r2SCAN gives a pair made of an Y dopant on an Al site and a Ge dopant on an Al site in α-Al₂O₃ (q = -1) (remark: such values missed their lab check, which had only other elements) an initial-state Al 2p core-level binding energy shift relative to the pristine crystal for an atom 2.3 Å from the defect center of -0.50 eV, an initial-state Al 2p core-level binding energy shift relative to the pristine crystal for an atom 2.5 Å from the defect center of -0.54 eV and an initial-state Al 2p core-level binding energy shift relative to the pristine crystal for an atom 4.1 Å from the defect center of -0.53 eV.
r2SCAN gives a pair made of a Mg dopant on an Al site and a B dopant on an Al site in 2H-AlN (q = -1) (remark: such values missed their lab check, which had only other elements) an initial-state Al 2p core-level binding energy shift relative to the pristine crystal for an atom 4.2 Å from the defect center of -0.63 eV.